First-principles data

1. fluorine-terminated silicon (100) in the 2×1 reconstruction (one F at each end of every dimer), recoil ejection of F from the surface, kick 50° from the outward normal at a random open azimuth to the F atom, which has 1 F-Si bond to the surface and is outermost, 1.18 nm² cell at 0 K: HSE06 on r2SCAN geometries (remark: the same calculation in r2SCAN missed its lab check on differences between elements' cohesive energies) frozen-atom removal energy (to take neutral F far away with every atom frozen) 5.61 eV